Crystal & Space group & System & Theory & Occupied surface-state energy relative to the VBM [eV] & E$_{CBM}$ − E$_{SS}$ (lowest unoccupied surface state) [eV] & Mean of the two principal surface stresses (tension positive) [N/m] \\
\hline
delta-YDS(210) surface & No. 62 & outermost layer O, subsurface O and O & r2SCAN meta-GGA & 0.61 & 0.58 & 0.2 \\
alpha-manganese sulphate(110) surface & - & outermost layer O, subsurface S and 2 O & r2SCAN+U & 0.69 & 0.18 & 0.2 \\